First-principles data

According to WC, intermetallic TiGa3 (#221) (remark: doubtful: it includes the strain energy of another functional's geometry) has a formation energy of -0.4 eV/atom.
At the DFT (PBE) level, ordered Mg0.2Zn0.8S (#82) (remark: doubtful: it includes the strain energy of another functional's geometry) shows a formation energy of -0.9 eV/atom.
At the PBE+D3(BJ) level, MoCrS2Se2 (#156) shows a formation energy of -0.7 eV/atom.
At the DFT (PBE) level, K4Ag2SbBi (#38) shows a formation energy of -0.4 eV/atom.
At the PET-OMat-S (machine-learned potential) level, ordered AlP0.2As0.8 (#44) shows a formation energy of -0.5 eV/atom.
At the PBE+D3(BJ) level, ordered Sn0.5Ge0.5SSe (#10) shows a formation energy of -0.3 eV/atom.
At the MACE-MPA-0+D3(BJ) (machine-learned potential) level, Sn3SSe5 (#8) shows a formation energy of -0.4 eV/atom.
Experiment gives CuP2 (P21/c) a formation enthalpy of -121 kJ/mol (298.15 K). At the PET-OMAD-S (machine-learned potential) level, copper diphosphide (CuP2) (#14) shows a formation energy of -0.2 eV/atom.
At the DFT (PBE) level, ordered Cd0.75Zn0.25Te0.25Se0.75 (#160) shows a formation energy of -0.6 eV/atom.
According to MACE-MPA-0+D3(BJ) (machine-learned potential), the indium aluminum oxide InAlO3 (#155) has a formation energy of -2.4 eV/atom.
At the PET-MAD-S 1.6 (machine-learned potential) level, the barium cadmium antimonide BaCd2Sb2 (#164) shows a formation energy of -0.7 eV/atom.
In the lab, Re2N (phase not stated) shows a formation enthalpy of 4.1 kJ/mol (298 K). At the DFT (PBE) level, the rhenium nitride Re2N (#194) shows a formation energy of 0.0 eV/atom.
According to DFT (PBEsol), a 2D slab of ordered MoSe0.25S1.25Te0.5 has a formation energy of -0.7 eV/atom.
According to LAK, the magnesium zinc cadmium oxide Mg9Zn2CdO12 (#12) (remark: doubtful: it includes the strain energy of another functional's geometry) has a formation energy of -2.6 eV/atom.
According to MACE-MPA-0 (machine-learned potential), InSc2AlO6 (Cm) has a formation energy of -3.0 eV/atom.
According to PBE+D3, the lutetium indium aluminum arsenide Lu2InAl2As (#38) (remark: doubtful: it includes the strain energy of another functional's geometry) has a formation energy of -0.5 eV/atom.
At the DFT (PBEsol) level, AlGa2PAs2 (#1) shows a formation energy of -0.4 eV/atom.
According to MACE-MPA-0 (machine-learned potential), IrNi2Cu2Al5 (Cm) has a formation energy of -0.5 eV/atom.
According to SevenNet-l3i5 (machine-learned potential), HfSTe (#156) (remark: doubtful: it includes the strain energy of another functional's geometry) has a formation energy of -1.2 eV/atom.
At the DFT (PBEsol) level, intermetallic Mn2Fe3 (#69) shows a formation energy of 0.1 eV/atom.
According to DFT (PBE), NiRu (P4/mmm) has a formation energy of 0.2 eV/atom.
At the PET-OMAD-S (machine-learned potential) level, ordered InAs0.125P0.375Sb0.5 (#156) shows a formation energy of -0.1 eV/atom.
At the DFT (PBE) level, the zinc cadmium sulfide Zn2CdS3 (#36) shows a formation energy of -0.7 eV/atom.
According to MACE-MPA-0+D3(BJ) (machine-learned potential), a 2D slab of Bi2Sb4Te9 (#8) (1 layer) has a formation energy of -0.1 eV/atom.
According to SevenNet-0 (machine-learned potential), ordered Mg0.5Zn0.5Ga2O4 (#216) has a formation energy of -2.0 eV/atom.
At the DFT (r2SCAN) level, ordered TaAs0.25P0.75 (#8) shows a formation energy of -0.9 eV/atom.
According to DFT (r2SCAN), RuPtGeSi (#4) has a formation energy of -0.4 eV/atom.
According to DFT (PBE), LiCrPBr (#156) (remark: doubtful: it includes the strain energy of another functional's geometry) has a formation energy of -0.6 eV/atom.
At the DFT (PBE) level, TlInP2S7 (#5) shows a formation energy of -0.4 eV/atom.
At the PET-OMat-S+D3(BJ) (machine-learned potential) level, ordered In0.75Ga0.25Se (#6) shows a formation energy of -0.5 eV/atom.
At the DFT (PBEsol) level, ordered Ge1.5Sn0.5SiN4 (#6) (remark: doubtful) shows a formation energy of -0.4 eV/atom.
According to DFT (r2SCAN), the indium gallium aluminum antimonide In2GaAl3Sb6 (#5) (remark: doubtful: it includes the strain energy of another functional's geometry) has a formation energy of -0.2 eV/atom.